Calculated properties

DD-PBE0 on HSE06 geometries gives Te on O's site in monoclinic HfO2 (P21/c) (charge +1, spin 1/2, on the O site with 3 Hf at a mean 2.08 Å, about C1 symmetry) (remark: this charge is never the stable one) an integrated spin density summed over all Hf sites of 0.12 electrons, an integrated spin density summed over all O sites of 0.42 electrons and an integrated spin density summed over all Te sites of 0.46 electrons.